Simulation summary

HSE06 gives Ba3PbO4 (Cmmm) an E_f of -2.1 eV atom⁻¹.
HSE06 gives monoclinic Ni4Au3In3 (P2/m, #10) (remark: doubtful: it includes the strain energy of another functional's geometry) an E_f of -0.1 eV atom⁻¹.
PET-MAD-S 1.6 (machine-learned potential) gives tetragonal Nb4Pt5Pd (P4/mmm, #123) an E_f of -0.6 eV atom⁻¹.
PBEsol gives monoclinic FrK2AgAu2As2 (C2/m, #12) an E_f of -0.4 eV atom⁻¹.
PBEsol gives monoclinic SrCaPd2Cd4Si2 (C2, #5) an E_f of -0.4 eV atom⁻¹.
PET-OMat-S (machine-learned potential) gives orthorhombic ScInGe (Cmcm, #63) an E_f of -0.4 eV atom⁻¹.
SCAN+rVV10 predicts that monoclinic VHg (P21/m, #11) has an E_f of 0.2 eV atom⁻¹.
r2SCAN+SOC gives tetragonal ScZr4TiSi4 (P4/m, #83) an E_f of -0.9 eV atom⁻¹.
HSE06 gives tetragonal Ti4Pt5Pd (P4/mmm, #123) an E_f of -0.9 eV atom⁻¹.
AM05 predicts that SrPdGa (P-62m) has an E_f of -0.6 eV atom⁻¹.
PBEsol gives tetragonal Au5Zn3 (P4/mmm, #123) an E_f of -0.2 eV atom⁻¹.
MACE-MPA-0 (machine-learned potential) predicts that rhombohedral In2Ga5Bi7 (R3m, #160) has an E_f of 0.0 eV atom⁻¹.
LDA predicts that tetragonal Ba2SnGeO6 (P4/mmm, #123) has an E_f of -2.6 eV atom⁻¹.
PBEsol gives monoclinic KRbCd2Ir2Cl12 (C2, #5) an E_f of -1.1 eV atom⁻¹.
r2SCAN predicts that Co6CuNi5 (Immm) has an E_f of 0.0 eV atom⁻¹.
optB88-vdW gives monoclinic Sr2Mn2CP2 (C2/m, #12) (remark: doubtful: it includes the strain energy of another functional's geometry) an E_f of -0.8 eV atom⁻¹.
PET-OMat-S (machine-learned potential) gives rhombohedral Pb4P5N3 (R3, #146) an E_f of 0.2 eV atom⁻¹.
AM05 predicts that monoclinic Sn2S2SeTe (P21/m, #11) (remark: doubtful: it includes the strain energy of another functional's geometry) has an E_f of -0.3 eV atom⁻¹.
HSE06 gives rhombohedral SrPdF6 (R-3, #148) an E_f of -2.4 eV atom⁻¹.
optB88-vdW gives orthorhombic PbClI (Pnma, #62) an E_f of -1.5 eV atom⁻¹.
PBEsol gives Ru8GaGe2 (Immm) an E_f of 0.1 eV atom⁻¹.
optB88-vdW gives tetragonal CaMgSb (I4/mmm, #139) (remark: doubtful: it includes the strain energy of another functional's geometry) an E_f of -0.8 eV atom⁻¹.
PBEsol gives cubic Mn3Pt (Pm-3n, #223) an E_f of 0.0 eV atom⁻¹.
PBEsol predicts that La6SbBi5 (C2/m) has an E_f of -1.1 eV atom⁻¹.
PBEsol predicts that tetragonal MgCoO2 (P4/mmm, #123) (remark: not the ground state) has an E_f of -1.6 eV atom⁻¹.
PBEsol gives BaCa2Al (Cmcm) an E_f of -0.1 eV atom⁻¹.
r2SCAN gives monoclinic CoPdPt6Ge4 (Pm, #6) (remark: doubtful: it includes the strain energy of another functional's geometry) an E_f of -0.3 eV atom⁻¹.
MACE-MPA-0 (machine-learned potential) gives rhombohedral In7P4Sb3 (R3m, #160) an E_f of -0.1 eV atom⁻¹.
PBEsol predicts that tetragonal Ti2Ni2Au (P4/mbm, #127) has an E_f of -0.5 eV atom⁻¹.
TPSS gives orthorhombic La5As4Sb (Immm, #71) (remark: doubtful: it includes the strain energy of another functional's geometry) an E_f of -1.5 eV atom⁻¹.
PBEsol gives Ca3Ag3BiP2 (P-6) an E_f of -0.7 eV atom⁻¹.
LDA predicts that Ba3SrFe2O6 (C2) (remark: doubtful: it includes the strain energy of another functional's geometry) has an E_f of -2.5 eV atom⁻¹.